Computed values

crystal, case, functional, remark, thermochemical threshold energy at 0 K [eV]
gas-phase Pd(PF₃)⁺ production via e⁻ + Pd(PF₃)₂ → Pd(PF₃)⁺ + PF₃ + 2e⁻, -, B2GP-PLYP-D3(BJ)//ωB97X-D3(BJ), not checked against measurements, 10.05
gas-phase dissociative electron attachment e⁻ + MoCp(CO)(NO) → MoCp(NO)⁻ + CO, -, r2SCAN-D4//ωB97X-D3(BJ), not checked against measurements; the double hybrid and the other functionals disagree, 1.00
O⁻ production by DEA to gas-phase WO₂(OH) with WO(OH) as the neutral fragment, -, ωB97M-V//ωB97X-D3(BJ), not checked against measurements, 5.64
the gas-phase dissociative ionization e⁻ + SiH3(nBu) → SiH2(nBu)⁺ + H + 2 e⁻, -, CCSD(T)//ωB97X-D3(BJ), not checked against measurements, 10.62
dissociative ionization of gas-phase PtF₅ by electron impact to give PtF₄⁺ + F + 2e⁻, -, r2SCAN-D4//ωB97X-D3(BJ), not checked against measurements, 13.62
the gas-phase dissociative ionization e⁻ + SiF(NH2) → Si(NH2)⁺ + F + 2 e⁻, -, CCSD(T)//ωB97X-D3(BJ), not checked against measurements, 13.16
the gas-phase dissociative ionization e⁻ + SbHMe2 → SbMe2 + H⁺ + 2 e⁻, -, r2SCAN-D4//ωB97X-D3(BJ), not checked against measurements, 16.33
dissociation of gas-phase BF₃(NH₃) on electron capture into neutral F and a loose fragment complex of overall formula BF₂(NH₃)⁻, -, CCSD(T)//ωB97X-D3(BJ), not checked against measurements, 6.70
dissociative ionization of gas-phase HCHO by electron impact to give CH₂⁺ + O + 2e⁻, -, PBE0-D3(BJ)//ωB97X-D3(BJ), not checked against measurements, 17.96
gas-phase dissociative electron attachment e⁻ + Ge(NHMe)(NEtMe) → Ge(NHMe)⁻ + NEtMe, -, r2SCAN-D4//ωB97X-D3(BJ), not checked against measurements; a ground state's spin is unsure, 2.46
gas-phase electron-impact dissociative ionization InO(OH) + e⁻ → O⁺ + In(OH) + 2e⁻, -, PBE0-D3(BJ)//ωB97X-D3(BJ), not checked against measurements, 16.07
gas-phase dissociative ionization e⁻ + BH(NHMe)2 → BH(NHMe) + NHMe⁺ (rearranged) + 2 e⁻, -, r2SCAN-D4//ωB97X-D3(BJ), not checked against measurements, 11.08
gas-phase electron-impact dissociative ionization ZnH(OH) + e⁻ → H⁺ + Zn(OH) + 2e⁻, -, CCSD(T)//ωB97X-D3(BJ), not checked against measurements, 17.09
the gas-phase ion-pair formation e⁻ + Mo(NtBu)F → MoF⁻ + NtBu⁺ (rearranged) + e⁻, -, B2GP-PLYP-D3(BJ)//ωB97X-D3(BJ), not checked against measurements; a ground state's spin is unsure, 10.34
the gas-phase dissociative ionization e⁻ + AsMe2(NHMe) → AsMe(NHMe) + CH3⁺ + 2 e⁻, -, PBE0-D3(BJ)//ωB97X-D3(BJ), not checked against measurements, 12.52
the gas-phase ion-pair formation e⁻ + RuHCl2 → RuHCl⁺ + Cl⁻ + e⁻, -, r2SCAN-D4//ωB97X-D3(BJ), not checked against measurements, 8.88
gas-phase dissociative electron attachment e⁻ + W(SiMe3)F5 → W(SiMe3)F4⁻ + F, -, ωB97M-V//ωB97X-D3(BJ), not checked against measurements, 1.98
the gas-phase ion-pair formation e⁻ + InCl3(thf) → InCl3⁻ + THF⁺ + e⁻, thf: tetrahydrofuran, r2SCAN-D4//ωB97X-D3(BJ), not checked against measurements, 7.55
dissociative ionization of gas-phase ZnCl₂(CO) by electron impact to give ZnCl(CO)⁺ + Cl + 2e⁻, -, CCSD(T)//ωB97X-D3(BJ), not checked against measurements, 11.58
ion-pair process e⁻ + W(CO)₅(OH₂) → [W(CO)₅]⁻ + [H₂O]⁺ + e⁻ (gas phase), -, ωB97M-V//ωB97X-D3(BJ), not checked against measurements, 11.30
gas-phase ion-pair formation e⁻ + Mo(NtBu)(OH)2 → Mo(NtBu)(OH)⁺ + OH⁻ + e⁻, -, PBE0-D3(BJ)//ωB97X-D3(BJ), not checked against measurements; a ground state's spin is unsure, 9.38
F⁻ production by DEA to gas-phase CHFBr with CHBr as the neutral fragment, -, PBE0-D3(BJ)//ωB97X-D3(BJ), not checked against measurements; a ground state's spin is unsure, 1.82
the gas-phase dissociative ionization e⁻ + Rh(CO)(NO) → Rh(NO)⁺ + CO + 2 e⁻, -, PBE0-D3(BJ)//ωB97X-D3(BJ), not checked against measurements, 9.96
gas-phase negative ion formation via e⁻ + CFClBr → CFCl⁻ + Br, -, CCSD(T)//ωB97X-D3(BJ), not checked against measurements, 0.77